Computed values

Crystal	Space group	Case	Theory	Remark	Result
Pt<sub>3</sub>Zn<sub>3</sub>Al<sub>2</sub>	Pm, monoclinic	neutral missing platinum atom (V<sub>Pt</sub>) (site 2 of 3), 32-atom supercell, referenced to the pure elements	DFT (PBEsol)	-	defect formation energy 1.70 eV
TiMoGe2Si2	C2	(100) surface, 8.4 Å film	r2SCAN meta-GGA	doubtful: it includes the strain energy of another functional's geometry	surface energy 1.59 J/m2